{"compound": "MgAl₂GeN₄", "space_group": "I4̄2m, no. 121", "method": "PET-MAD-S 1.6 (machine-learned potential)", "B0 [GPa]": 183}
{"compound": "Mg₂SiO₄", "space_group": "C2/m, no. 12", "method": "r²SCAN", "crystallographic density Dx [g/cm³]": 3.683, "mean nearest-neighbour (NN) spacing [Å]": 1.826, "a-axis length [Å]": 10.07, "unit-cell parameter b [Å]": 2.851, "c lattice constant [Å]": 5.065, "β (conventional cell) [deg]": 119.3, "lab value": "Mg2SiO4 (forsterite, Pnma): density = 3.224 g/cm³ (single crystal, 298 K)"}
{"compound": "PbAg2C2O6", "space_group": "P-3", "method": "rev-vdW-DF2", "E_form [eV/atom]": -1.1}
{"compound": "Zr₄RuAlC₂", "space_group": "P6̄m2, no. 187", "method": "PET-MAD-S 1.6 (machine-learned potential)", "V/N [A^3/atom]": 17}